Simulation summary

r2SCAN predicts that PtTiSi (space group Pnma) has a modulus of elasticity in shear of 105 GPa and a Young's modulus of 268 GPa.

r2SCAN predicts that Li4TiS4 (space group I-42m) has a modulus of elasticity in shear of 15 GPa and a Young's modulus of 38 GPa.